First-principles data

At the r²SCAN+U level, VGaNiO<sub>5</sub> [C2/c] shows a crystallographic density D<sub>x</sub> of 4.61 g/cm3. At the PBEsol level, BeF<sub>2</sub> [I-4] shows a crystallographic density D<sub>x</sub> of 1.36 g/cm3. When BeF2 (amorphous, glass) is measured, the density is 1.982 g/cm³.